Calculated properties

crystal	system	functional	remark	result
gaseous FeOCl2	name: dichlorooxoiron	G0W0@ωB97X-D3(BJ)//ωB97X-D3(BJ)	not checked against measurements	binding energy of occupied level 7 counted down from the HOMO, degenerate levels counted once 12.5 eV; binding energy of occupied level 8 counted down from the HOMO, degenerate levels counted once 12.6 eV; binding energy of occupied level 9 counted down from the HOMO, degenerate levels counted once 12.6 eV; binding energy of occupied level 10 counted down from the HOMO, degenerate levels counted once 13.2 eV; binding energy of occupied level 11 counted down from the HOMO, degenerate levels counted once 13.2 eV; binding energy of occupied level 12 counted down from the HOMO, degenerate levels counted once 13.3 eV
gaseous V(OH)3	name: trihydroxovanadium	G0W0@ωB97X-D3(BJ)//ωB97X-D3(BJ)	not checked against measurements	binding energy of occupied level 7 counted down from the HOMO, degenerate levels counted once 16.4 eV; binding energy of occupied level 8 counted down from the HOMO, degenerate levels counted once 17.1 eV; binding energy of occupied level 9 counted down from the HOMO, degenerate levels counted once 30.1 eV; binding energy of occupied level 10 counted down from the HOMO, degenerate levels counted once 30.5 eV